First-principles data

Compound; Functional; Ramsey time T2* [µs]; Hahn-echo time T2 [ms]
NV⁻ in diamond with back Si at (+0.1, +0.1, 0)% strain, 0.65% ¹³C and 6% ²⁹Si; r2SCAN hyperfine tensors in a cluster-correlation expansion; 2.53; 1.50
NV (charge state −1, cap = 2 × Ge) in zinc-blende SiC with strain components (0%, +0.6%, 0%) and isotope fractions [¹³C] = 2.955% and [²⁹Si] = 0.5%; r2SCAN hyperfine tensors in a cluster-correlation expansion; 1.08; 1.38